Simulation summary

HSE06 gives SrAg₂GeSe₂S₂ (space group #5) a theoretical smallest direct band-gap energy E_g,dir of 1.23 eV and a bandgap calculated with spin–orbit coupling (SOC) of 1.07 eV.

r2SCAN+U shifted to the HSE06 gap predicts that ZnMnSnO₄ (space group #74) has a refractive index in the long-wavelength limit of 1.98, an electronic part of the relative permittivity (ε_el) of 3.92, a refractive index n (λ = 589 nm) of 2.03, a static electronic birefringence of 0.039, a birefringence Δn at 589 nm of 0.053 and an absorption threshold for vertical transitions at α = 1 μm⁻¹ of 2.47 eV.

r²SCAN gives Ti2NiPdCu2In2 (space group P-4m2) a closest Ti–Cu contact distance of 2.65 Å, a closest Ti–Ni contact distance of 2.65 Å, a closest Cu–In contact distance of 2.66 Å, a closest Ni–In contact distance of 2.66 Å and a closest Pd–In contact distance of 2.72 Å.

r²SCAN predicts that Sm2As4O9 (space group P-1) has a C44 of 25.2 GPa, a C55 of 16.4 GPa, a C66 of 36.6 GPa, a C14 of -2.6 GPa, a C15 of 0.5 GPa and a C16 of -3.2 GPa.